DFT results

## IrAl(110) slab with one H atom substituted at the Ir site 4.4 Å below its Al/Ir-terminated surface, H sits at the side of the vacancy, whose formation is included
rev-vdW-DF2 results
vertical position of H above the clean surface's outermost atoms: -3.48 Å
H off-centering distance: 1.29 Å
nearest-neighbor H–Ir distance: 1.65 Å
H Bader charge: -0.34 e
maximal displacement magnitude among host atoms: 0.13 Å

## polar orthorhombic (Pca21) Hf0.5Zr0.5O2 with Ce on 6.25% of the cation sites, (111) film at -2% biaxial strain, one quasi-random Hf15Zr15Ce2O64 cell, uniform polarization reversal with oxygen crossing the cation planes, through Pbcm
DFT-LDA results
remark: the same calculation in r2SCAN+rVV10 missed its lab check; real films switch at far lower fields
intrinsic coercive field for forward switching, from the steepest slope of the energy path: 17.4 MV/cm
intrinsic switching field from the maximum slope of the energy path, backward: 15.8 MV/cm

## 4H-SiC (P63mc), Br on C's site, on the 2b site with 4 Si neighbours at a mean 1.88 Å
r²SCAN results
unpaired-spin count for q = +3: 0.0
unpaired-spin count for q = +2: 1

## clean AlN(10-10), reaction AlCl3(g) → AlCl2* + Cl* (dissociative adsorption; AlCl2 goes to the N atom and Cl to the Al atom) at two bonded surface atoms (bare Al and bare N), 1.23 nm² cell
transition-state theory on rev-vdW-DF2//r²SCAN+rVV10 results
remark: r2SCAN+rVV10 missed its lab check on barriers
log10 k_ads→TS (k in s⁻¹) at 1100 °C: 11.6
log10 k_ads→TS (k in s⁻¹) at 1350 °C: 11.8
log10 k_ads→TS (k in s⁻¹) at 1600 °C: 11.9

## gas-phase reaction Si5H12 + NH3 → Si(SiH3)3(NH2) + SiH4
CCSD(T)//PBE0-D3(BJ) results
remark: not checked against measurements
ΔrH(298 K): -12.2 kJ mol⁻¹

## bare Cu(111), reaction MoO2Cl2 → MoOCl2* + O* (dissociative adsorption), 0.88 nm² cell
r²SCAN+rVV10 results
remark: not checked against measurements; a structure isn't fully relaxed
energy change on going from the separated reactants to the product: -0.48 eV

## polar orthorhombic (Pca21) ZrO₂ with Ga on 6.25% of the cation sites and compensating vacancies on 1.56% of the O sites, (111) film at +1% biaxial strain, one quasi-random Zr30Ga2O63 cell, single domain, axis 1 the long one and 3 along the polarization as counted from fluorite
GGA-PBEsol results
remark: not checked against measurements
elastic modulus C11: 296 GPa
elastic modulus C22: 354 GPa
elastic modulus C33: 365 GPa
elastic modulus C23: 123 GPa
elastic modulus C13: 93 GPa
elastic modulus C12: 115 GPa

## α-AlF3 (R-3c), Zr on Al's site
G0W0 from r²SCAN + r²SCAN relaxation energies results
remark: less sure for a partly filled d or f shell; the host's gap may be too narrow; not converged with the cell's size; not checked against measurements
(+/0) CTL above the VBM: 9.18 eV
(0/-) CTL above the VBM: 11.33 eV

## otherwise H-covered Si(001)-2×1, band of the antisymmetric deformation of CH3 bonded to Ge (2 modes per cell) at the reacting site after the step SiH3CH3(g) → SiH3* + CH3* (at neighbouring atoms of two dimers in one row (bare Ge and bare Ge)), 2.4 nm² cell
GGA-PBEsol results
remark: not checked against measurements; the product may have lower forms; rough, from few k-points
total in-plane IR intensity per cell (both components added): 3.5 km/mol

## β-Si3N4 (P63/m), Ge on Si's site next to a vacancy of Si, charge -1, spin 1/2, about C1 symmetry, nucleus: N with 3 Si at 1.74 to 1.75 Å, 2.6 Å from the atom with the most spin
r²SCAN on HSE06 geometries results
¹⁴N quadrupole coupling constant e²qQ/h: -1.77 MHz
net unpaired spin inside the atomic Voronoi polyhedron: 0.102 electrons

## CH₂OH → CH₂ + OH (gas phase), parent molecule: hydroxymethyl radical
B2GP-PLYP-D3(BJ)//ωB97X-D3(BJ) results
remark: not checked against measurements
ΔE_diss(0 K): 4.48 eV

## clean Ru(0001) surface, band of the rock of CH3 bonded to N (the highest in wavenumber of 3 such; one mode per cell) at the reacting site before the step NMe2* + H* → HNMe2 (earlier: HNMe2 dissociates at a bond to H), 1.0 nm² cell
GGA-PBEsol results
remark: such values missed their lab check in r2SCAN+rVV10
harmonic frequency ω: 1159 cm⁻¹

## gas-phase reaction MoCl5 + Si(NH2)4 → Mo(NH2)Cl4 + SiCl(NH2)3, second reactant: a molecular model of an amino group; surface modeled: silicon nitride
transition-state theory with Eckart tunneling on PW6B95-D3(BJ)//ωB97X-D3(BJ) results
remark: not checked against measurements; a lower saddle may exist; overstated, as the saddle lies below the reactants
log₁₀ of the rate coefficient in cm³ molecule⁻¹ s⁻¹ at 100 °C in the high-pressure limit: -15.7
log₁₀ of the rate coefficient in cm³ molecule⁻¹ s⁻¹ at 200 °C in the high-pressure limit: -15.8
log₁₀ of the rate coefficient in cm³ molecule⁻¹ s⁻¹ at 300 °C in the high-pressure limit: -15.9
log₁₀ of the rate coefficient in cm³ molecule⁻¹ s⁻¹ at 400 °C in the high-pressure limit: -15.9

## non-crystalline In–Ga–Zn oxide with [In]:[Ga]:[Zn] = 1:1:4, In atom (bonded to 5 O; 3.75 Å from the defect) at an O vacancy holding one H (charge -1; as H on metal; the missing O was bonded to 4 Zn; nearest metals Zn at 1.5 Å, Zn at 1.7 Å, In at 2.1 Å, Zn at 2.7 Å and Zn at 3.3 Å)
HSE06 on r²SCAN geometries results
remark: such values missed their lab check, which had only other elements; a learned potential made the glass; it may ionize in a larger cell; metals trap two of the electrons, and in HSE06 such forms are almost never as stable as charge +1
¹¹⁵In quadrupole coupling C_Q (eQV_zz/h): 208 MHz

## dissociation of adsorbed AlClF₂ into adsorbed AlF₂ and Cl on the Al/Rh-terminated RhAl(110) surface
optB88-vdW//rev-vdW-DF2 results
remark: the same calculation in rev-vdW-DF2 missed its lab check
forward barrier Ea,fwd, referenced to the adsorbed reactant: 0.21 eV
transition-state energy relative to the gas-phase reactant: -1.84 eV

## α-alumina (R3̄c), N_O–F_O center, charge 0, C1 symmetry, local vibrational mode: the only one
r²SCAN results
remark: its lab check passed, but had no case like this
Δω_harm (¹⁴N → ¹⁵N at the defect N): -22.4 cm⁻¹

## [MoO₃(C₆H₄NO₂)(H₂O)]- (solvent: water), distorted octahedral, singlet, ligand bound by 1 carboxyl O and 1 ring N; ligand, in any protonation state: picolinate
ωB97M-V/SMD//B3LYP-D4 with no outer waters results
partial charge on Mo from IAO population analysis: 1.78 e
intrinsic atomic orbital charge on the picolinate ligand: -0.55 e
average oxo ligand charge (IAO): -0.78 e
total IAO partial charge of the H₂O ligand: 0.10 e
IAO partial charge of the most positively charged hydrogen atom: 0.427 e

## amorphous Si2N2O, reaction Si-O + NH3 → Si-NH2 + H-O of one molecule with one Si-O bond, at one 1.61 Å bond picked as typical, with the attacked Si bonded to 3 O and 1 N, and the leaving O to 2 Si at an angle of 122° to the bond
transition-state theory on r²SCAN+rVV10 results
remark: not checked against measurements; a learned potential made the glass; other bonds change too; includes the molecule's move from another atom, where it may react more easily; the attacked bond doesn't fully break; no tunnelling or back reaction
base-10 logarithm of the ZPE-inclusive rate prefactor in s⁻¹ at 25 °C: 15.2
base-10 logarithm of the unimolecular rate constant in s⁻¹ for reaction of the pre-reactive complex at 400 °C: -6.7
base-10 logarithm of the ZPE-inclusive rate prefactor in s⁻¹ at 400 °C: 14.2
base-10 logarithm of the unimolecular rate constant in s⁻¹ for reaction of the pre-reactive complex at 900 °C: 1.9
base-10 logarithm of the ZPE-inclusive rate prefactor in s⁻¹ at 900 °C: 13.9

## surface reaction BH₂OH_ads → BHOH_ads + H_ads on single-crystal Mo(110)
rev-vdW-DF2 results
stretched B-H bond length in the TS geometry (bond breaking): 1.45 Å
magnitude of the imaginary vibrational wavenumber at the saddle point, slab kept rigid: 51 cm⁻¹
net Bader charge on the adsorbate in the activated complex: -0.66 e
E_ZPE(TS) − E_ZPE(IS): -0.08 eV

## Ti₂Cu (I4/mmm), r2SCAN structure
HSE06 + Boltzmann transport with a constant mean free path results
remark: the same calculation in r2SCAN missed its lab check
ordinary Hall coefficient R0 at 295 K in a weak field parallel to a (negative for electron-like carriers): 6.14 ×10⁻¹⁰ m³/C
low-field ordinary Hall coeff. (295 K, B ∥ c, n-type negative): 1.63 ×10⁻¹⁰ m³/C
295 K ordinary Hall coeff. (low field, avg. over directions, − for electrons, + for holes): 4.64 ×10⁻¹⁰ m³/C

## dysprosium aluminate (DyAlO₃) (Pnma)
HSE06 on r²SCAN+rVV10 geometries results
remark: 4f levels left out
calculated Eg: 7.43 eV

## monoclinic HfO2(010) between TiN(001) electrodes with 3.7 more O per nm², added Al atom (bonded to 1 O at 1.84 Å and 5 N at 2.03 to 2.28 Å; in the electrode's outer plane) at Al on Ti's site (in the electrode's outer plane) in a stack
r²SCAN ΔSCF results
remark: atoms' shifts narrowly missed their lab check; one small model of the interface; the oxide's binding energies are probably too high
binding energy of the aluminum 2p core level from the Fermi energy, calibrated using one experimental line: 74.55 eV

## S + Cd system (two neutral atoms in free space), lowest electronic state found, head-on collision, by centre-of-mass energy
scalar-relativistic ωB97M-V results
remark: not checked against measurements
distance of closest approach at 1 eV: 1.840 Å
distance of closest approach at 3 eV: 1.730 Å
distance of closest approach at 10 eV: 1.537 Å
distance of closest approach at 30 eV: 1.301 Å
distance of closest approach at 100 eV: 1.024 Å
distance of closest approach at 300 eV: 0.798 Å

## the reactant complex of the gas-phase insertion Al(CH3)2Cl + SiH2 → Al(SiH2Cl)(CH3)2, singlet
ωB97X-D3(BJ) results
molar entropy at 298 K and 1 bar referenced to the isolated reactants: -167.2 J/(mol K)
d(Al–H) of the additional bond between the reactants: 1.76 Å
MBO(Al–H) for the additional bond between reactants 1 and 2: 0.40
d(C–Si) of the additional bond between the reactants: 2.05 Å
MBO(C–Si) for the additional bond between reactants 1 and 2: 0.75
net charge of the first reactant fragment from Hirshfeld population analysis: 0.07 e